According to PBEsol on r2SCAN+rVV10 geometries, perovskite SrTiO₃ with 1 Sr replaced by Ba in a supercell of 4 formula units ((111) film at +2% biaxial strain, space group Pm, pseudocubic axes a ≤ b ≤ c) (remark: not checked against measurements; for one orientation of the dopants) has a mean Z*aa(Ba) of 2.74 e, a mean Ba BEC along b of 2.75 e, a mean Born effective charge Z*cc of Ba of 2.75 e, a mean Z*aa(Sr) of 2.58 e, a mean Sr BEC along b of 2.58 e and a mean Born effective charge Z*cc of Sr of 2.58 e.

At the PBEsol on r2SCAN+rVV10 geometries level, BaSnO₃ perovskite ((110) film at +2% biaxial strain, space group Cmmm, pseudocubic axes a ≤ b) (remark: not checked against measurements) shows a mean Z*aa(Ba) of 2.76 e, a mean Ba BEC along b of 2.76 e, a mean Born effective charge Z*cc of Ba of 2.75 e, a mean Z*aa(Sn) of 4.46 e, a mean Sn BEC along b of 4.47 e and a mean Born effective charge Z*cc of Sn of 4.50 e.